Simulation summary

crystal & space group & system & theory & remark & result \\
\hline
Ba$_{2}$HgB$_{2}$O$_{6}$ & C2/m, monoclinic & - & DFT (r2SCAN) & - & magnitude of the Hg quadrupole coupling constant 443 MHz; maximum mercury nuclear quadrupole resonance (NQR) frequency 224 MHz; electric field gradient V$_{zz}$ at B 2.72 ×10²¹ V/m²; magnitude of the B quadrupole coupling constant 2.67 MHz; maximum boron nuclear quadrupole resonance (NQR) frequency 1.34 MHz \\
TcLa$_{6}$Cl$_{10}$ & P1, triclinic & - & r2SCAN+rVV10 & - & shortest La–Tc bond length 2.39 Å; shortest La–Cl bond length 2.85 Å \\
HfCu$_{2}$Te$_{2}$Se & C2/m, monoclinic & missing tellurium atom, atomic position 4i: 0.42, 0, 0.63 & hybrid DFT (HSE06) & - & (2+/0) charge transition level above the VBM 0.09 eV; (2+/0) charge transition level below the CBM 0.80 eV \\
W$_{62}$Ta$_{27}$Ni$_{11}$ glass & - & - & DFT (r2SCAN) & a learned potential made the glass & Young modulus 156.251 GPa \\
NiCs$_{2}$I$_{4}$ & P4/mmm, tetragonal & - & r2SCAN+U+rVV10 & - & atomic volume 50.1 Å³ per atom \\
Sn$_{2}$OCN$_{2}$ & Pccn, orthorhombic & - & r2SCAN + spin-orbit coupling & - & Seebeck coefficient S$_{c}$ of the undoped material at 900 K 55 uV/K \\
ZnInGaO4 & R3m & Pb on Zn's site, in the growth that favours it most & r2SCAN with HSE06 band edges & further charges may be stable & defect formation energy at the valence band maximum (q = +1) -0.60 eV \\
BaAu4Ge2 & C2/m & - & DFT (r2SCAN) & - & magnitude of the Au quadrupole coupling constant 298 MHz; maximum gold nuclear quadrupole resonance (NQR) frequency 154 MHz \\
Bi$_{2}$CuZr$_{6}$ & P$\bar{6}$2m, hexagonal & neutral missing bismuth atom, bismuth chemical potential at its upper limit & DFT (r2SCAN) & - & unrelaxed formation energy E$_{f}$ 4.13 eV \\
Na$_{3}$CaB$_{2}$O$_{6}$ & P$\bar{3}$m1, trigonal & - & DFT (r2SCAN) & - & bandwidth of spin-wave excitations 703 meV; quadratic spin-wave dispersion coefficient 117 meV Å²; A$_{exch}$ 0.30 pJ/m \\
PdSr$_{6}$P$_{2}$N & P2$_{1}$/c, monoclinic & - & r2SCAN+rVV10 & - & calculated E$_{gap}$ 0.36 eV \\
Bi$_{2}$Pb$_{2}$Se$_{5}$ & P$\bar{3}$m1, trigonal & conduction-band electrons & HSE06 + spin-orbit coupling & - & thermoelectric power at 900 K and a carrier density of 1e+18 cm⁻³ 11 uV/K \\
In$_{2}$NiLa$_{6}$ & P$\bar{6}$2m, hexagonal & - & DFT (r2SCAN) & - & magnitude of the In quadrupole coupling constant 272 MHz; maximum indium nuclear quadrupole resonance (NQR) frequency 45.3 MHz \\
Au$_{2}$Pd$_{3}$Mn$_{2}$ & C2/m, monoclinic & - & r2SCAN + spin-orbit coupling & - & orbital magnetic moment of manganese with spins along the b axis 0.011 μB; orbital moment per Mn atom for M ∥ [1 0 −0.41] 0.015 μB; orbital moment per Au atom for M ∥ [1 0 −0.41] 0.003 μB \\
IrCaF$_{6}$ & R$\bar{3}$, rhombohedral & - & GW (G0W0 from r2SCAN) & - & calculated E$_{gap}$ 2.96 eV \\
TiO$_{2}$/Ge stack & - & - & DFT (r2SCAN) & a learned potential made the glass; this method failed its lab check & mass density of the insulator 3.211 g cm⁻³; insulator ε$_{∞}$ 4.547 \\
Sn$_{4}$AuPd$_{3}$Ba$_{2}$ & P$\bar{4}$m2, tetragonal & 197Au Mössbauer spectroscopy & DFT (r2SCAN) & - & Mössbauer quadrupole splitting of gold 0.63 mm/s; electric field gradient V$_{zz}$ at Au 5.92 ×10²¹ V/m²; gold electric field gradient (EFG) asymmetry parameter 0.00 \\
As$_{17}$Sb$_{13}$Se$_{55.3}$Te$_{14.7}$ glass & - & - & a learned potential & the network and its density may be an artifact of the potential & ⟨CN⟩ 2.392 \\
PdNa$_{2}$P$_{2}$O$_{7}$ & C2/c, monoclinic & palladium-on-sodium antisite & r2SCAN with HSE06 band edges & further charges may be stable & number of unpaired electrons in the +1 charge state 2; number of unpaired electrons in the -1 charge state 2 \\
V$_{2}$NaK$_{3}$Cl$_{9}$ & C2/m, monoclinic & - & r2SCAN+U+rVV10 shifted to the HSE06 gap & - & calculated onset–gap separation (E$_{onset}$ − E$_{gap}$) 0.00 eV; threshold energy for direct absorption of 10 per micrometer 0.58 eV; optical absorption coefficient for vertical transitions at a wavelength of 589 nm 0.00 per μm; ideal solar cell efficiency η (thickness L = 0.5 μm, direct absorption) 5.4 % \\
Fe$_{9}$ZrMg$_{2}$ & R$\bar{3}$m, rhombohedral & - & r2SCAN + spin-orbit coupling & - & orbital magnetic moment of zirconium with spins along c -0.024 μB; μ$_{orb}$ of Zr (spins ∥ a) -0.017 μB \\
In$_{3}$Au$_{2}$Ba$_{3}$ & Cmcm, orthorhombic & 197Au Mössbauer spectroscopy & DFT (r2SCAN) & - & Mössbauer quadrupole splitting of gold 2.64 mm/s; electric field gradient V$_{zz}$ at Au 23.9 ×10²¹ V/m²; gold electric field gradient (EFG) asymmetry parameter 0.50 \\
ZrSi2O6 & C2/c & Zr on Si's site & r2SCAN with HSE06 band edges & - & (−/2−) charge transition level above the VBM 6.70 eV; (−/2−) charge transition level below the CBM 0.09 eV \\
Ir$_{2}$Co$_{3}$Fe$_{2}$ & C2/m, monoclinic & - & DFT (r2SCAN) & - & iron electric field gradient (EFG) asymmetry parameter 0.08; electric field gradient V$_{zz}$ at Ir 4.01 ×10²¹ V/m²; iridium electric field gradient (EFG) asymmetry parameter 0.81; magnitude of the Ir quadrupole coupling constant 79.1 MHz; maximum iridium nuclear quadrupole resonance (NQR) frequency 43.7 MHz \\